* bare, unpassivated NiSi(010) (space group No. 62, Pnma setting, b shortest), surface Ni atom (bonded to H and 5 Si, and to Si of the adsorbate; 0.2 Å above the adsorbate-free surface's top heavy atom) beside intact adsorbed SiH3(NEt2), coverage 0.89 per nm²: r²SCAN ΔSCF on r²SCAN+rVV10 geometries (remark: its lab check passed, but had no case like this; the thin slab distorts; the surface is metastable, as it has a lower form) core-level Ni 2p3/2 binding-energy shift (relative to the substrate's own line) -0.45 eV, initial-state part of the Ni 2p3/2 shift (relative to the substrate's own line) -0.26 eV, final-state (screening) part of the Ni 2p3/2 shift (relative to the substrate's own line) -0.19 eV